{"formula": "Ta2C", "sg": "P-31m", "xc": "mBEEF", "ΔEf [eV atom⁻¹]": -0.6, "experiment": "Ta2C (P-3m1): formation enthalpy = -51 kcal/mol (298 K)"}
{"formula": "Cs2TeO4", "sg": "I4/mmm", "xc": "DFT-r2SCAN", "ΔEf [eV atom⁻¹]": -1.4}
{"formula": "monoclinic Li2AgGa3O6", "sg": "C2/m", "xc": "DFT-PBEsol", "remark": "doubtful", "hole conductivity effective mass (directional harmonic mean) [m0]": 1.610}
{"formula": "tetragonal V4N3", "sg": "I4/mmm", "xc": "DFT-r2SCAN", "cell volume per atom [Å³ per atom]": 9}
{"formula": "rhombohedral V3InO6", "sg": "R3", "xc": "DFT-PBEsol", "incompressibility [GPa]": 213}
{"formula": "tetragonal CsLiOsO4", "sg": "I-4", "xc": "DFT-PBEsol", "remark": "without LO-TO splitting", "ω_max(Γ) [1/cm]": 887}
{"formula": "cubic WC", "sg": "Fm-3m", "xc": "DFT-r2SCAN", "remark": "without LO-TO splitting", "ω_max(Γ) [1/cm]": 382}
{"formula": "tetragonal K2Rb2SSe", "sg": "P4mm", "xc": "MS2", "cell volume per atom [Å³ per atom]": 36}
{"formula": "AlB2-type YB2", "xc": "r2SCAN-L", "ΔEf [eV atom⁻¹]": -0.6}
{"formula": "CsKCd2SPo2", "sg": "Cm", "xc": "DFT-HSE06", "theoretical bandgap energy [eV]": 1.6}
{"formula": "Ba3SnTe4", "sg": "Pm-3m", "xc": "DFT-r2SCAN", "hole conductivity effective mass (directional harmonic mean) [m0]": 0.160}
{"formula": "rhombohedral GeSi8C", "sg": "R3m", "xc": "DFT-r2SCAN", "cell volume per atom [Å³ per atom]": 18}
{"formula": "tetragonal In2AlSb3", "sg": "I-4m2", "xc": "PET-OMAD-S (machine-learned potential)", "remark": "without LO-TO splitting", "ω_max(Γ) [1/cm]": 306}
{"formula": "monoclinic Pb3Hg2Se3Te2", "sg": "Cm", "xc": "HISS+SOC", "remark": "doubtful: it relaxed to a cell whose proportions differ from the given one's by over 8%", "cell volume per atom [Å³ per atom]": 31}
{"formula": "monoclinic InAu2Bi", "sg": "Pm", "case": "at 2 GPa", "xc": "MACE-MPA-0 (machine-learned potential)", "remark": "doubtful: it relaxed to a cell whose proportions differ from the given one's by over 8%", "softest optical mode frequency at q = 0 (negative if unstable) [1/cm]": 30.24}
{"formula": "tetragonal LiAg4F5", "sg": "I4/m", "xc": "r2SCAN+D3(BJ)-ATM", "ΔEf [eV atom⁻¹]": -1.5}
{"formula": "tetragonal Pb2CdS2Se", "sg": "I4/mmm", "xc": "DFT-r2SCAN", "mass density [g/cm^3]": 7.250, "average nearest-neighbor distance ⟨dNN⟩ [Å]": 2.796, "a-axis lattice constant [Å]": 4.180, "unit-cell parameter c [Å]": 17.56, "mean distance between the cadmium site and the 6 closest atoms [Å]": 2.866}
{"formula": "orthorhombic ZrV2C2", "sg": "Immm", "case": "on the lattice of TiV2C2", "xc": "DFT-r2SCAN", "density of states within about 0.2 eV of the Fermi energy [states/eV per atom]": 0.363}
{"formula": "monoclinic Mo3S3SeTe2", "sg": "Cm", "xc": "r2SCAN+D3(BJ)", "ΔEf [eV atom⁻¹]": -0.7}
{"formula": "orthorhombic TiCu", "sg": "Pmma", "xc": "DFT-HSE06", "remark": "doubtful", "softest optical mode frequency at q = 0 (negative if unstable) [1/cm]": 61.86}
{"formula": "tetragonal Nb4WMo3", "sg": "P4/mmm", "xc": "PET-MAD-S 1.6 (machine-learned potential)", "remark": "without LO-TO splitting", "ω_max(Γ) [1/cm]": 226}
{"formula": "D022 VNi3", "case": "+2.25% shear strain between [100] and [001]", "xc": "PET-OMat-S (machine-learned potential)", "elastic strain energy [meV per atom]": 2.306, "shear stress [GPa]": 2.954}
{"formula": "tetragonal Na5PS", "sg": "P4/mmm", "xc": "DFT-r2SCAN", "cell volume per atom [Å³ per atom]": 22}
{"formula": "tetragonal TiRh2Sn", "sg": "I4/mmm", "xc": "DFT-PBEsol", "cell volume per atom [Å³ per atom]": 15}